Compound & Space group & System & Theory & Result \\
\hline
MoPdNi$_{2}$Ge$_{2}$ & No. 99 & - & rev-vdW-DF2 & electronic density of states near the Fermi level (within about 0.2 eV) 0.841 states/eV per atom \\
Mg2Nb2Ti & I4/mmm & - & optB88-vdW & electronic density of states near the Fermi level (within about 0.2 eV) 0.986 states/eV per atom \\
WRuNi2 & I4/mmm & - & LDA (VWN) & electronic density of states near the Fermi level (within about 0.2 eV) 1.085 states/eV per atom; mean Fermi speed 2.473 10⁵ m/s \\
TiVWN$_{3}$ & No. 174 & - & HSE06 hybrid DFT & electronic density of states near the Fermi level (within about 0.2 eV) 0.048 states/eV per atom \\
La$_{4}$Ag$_{2}$O & No. 139 & - & optB86b-vdW+U & electronic density of states near the Fermi level (within about 0.2 eV) 0.857 states/eV per atom \\
ZrMoN & P4/nmm & +1% uniaxial strain along [110] & WC & electronic density of states near the Fermi level (within about 0.2 eV) 0.430 states/eV per atom \\
BaPtAlSn2 & Imm2 & on the lattice of BaPtInSn2 & HSE06 hybrid DFT & electronic density of states near the Fermi level (within about 0.2 eV) 0.347 states/eV per atom \\
La$_{2}$GaSn$_{2}$Ge & No. 187 & - & MS1 & electronic density of states near the Fermi level (within about 0.2 eV) 0.496 states/eV per atom \\